{"formula": "SbScSe3", "sg": "#11", "case": "Zr replacing Sc", "xc": "r2SCAN+rVV10 with HSE06 band edges", "E(1+/0) - E_VBM [eV]": 0.82, "donor ionization energy (1+/0) [eV]": 0.31, "acceptor ionization energy (0/1−) [eV]": 0.85, "E_CBM - E(0/1−) [eV]": 0.28, "E(1−/2−) - E_VBM [eV]": 0.88, "E_CBM - E(1−/2−) [eV]": 0.25}
{"formula": "N2SeZr2", "sg": "#194", "case": "C replacing N", "xc": "r2SCAN with HSE06 band edges", "E(3+/2+) - E_VBM [eV]": 0.06, "E_CBM - E(3+/2+) [eV]": 1.10, "acceptor ionization energy (0/1−) [eV]": 0.27, "E_CBM - E(0/1−) [eV]": 0.88}
{"formula": "CdMgTe4Zn2", "sg": "#121", "case": "missing Te atom", "xc": "HSE06", "E(2+/0) - E_VBM [eV]": 1.02, "E_CBM - E(2+/0) [eV]": 1.22, "E(0/2−) - E_VBM [eV]": 2.00, "E_CBM - E(0/2−) [eV]": 0.24}
{"formula": "Ba2InTaO6 (barium indium tantalate)", "sg": "#225", "case": "missing Ba atom", "xc": "HSE06", "E(0/2−) - E_VBM [eV]": 0.56, "E_CBM - E(0/2−) [eV]": 5.32}
{"formula": "MoSeS (molybdenum sulfide selenide)", "sg": "#187", "case": "Pm replacing Mo, site 1a: 0 0 0", "xc": "HSE06", "remark": "further charges may be stable; 4f levels left out", "acceptor ionization energy (0/1−) [eV]": 0.08, "E_CBM - E(0/1−) [eV]": 0.91}
{"formula": "Al2BaTe4", "sg": "#125", "case": "Te self-interstitial", "xc": "HSE06", "E(2+/1+) - E_VBM [eV]": 1.23, "E_CBM - E(2+/1+) [eV]": 1.02, "E(1+/0) - E_VBM [eV]": 1.24, "donor ionization energy (1+/0) [eV]": 1.02, "acceptor ionization energy (0/1−) [eV]": 1.73, "E_CBM - E(0/1−) [eV]": 0.52}
{"formula": "ScOCl (scandium oxychloride)", "sg": "#59", "case": "Mg replacing Sc", "xc": "r2SCAN+rVV10 with HSE06 band edges", "remark": "further charges may be stable", "acceptor ionization energy (0/1−) [eV]": 1.28, "E_CBM - E(0/1−) [eV]": 4.72}
{"formula": "Ag2CdSnSe2S2", "sg": "Fmm2", "case": "Ag vacancy", "xc": "HSE06", "acceptor ionization energy (0/1−) [eV]": 0.05, "E_CBM - E(0/1−) [eV]": 0.86}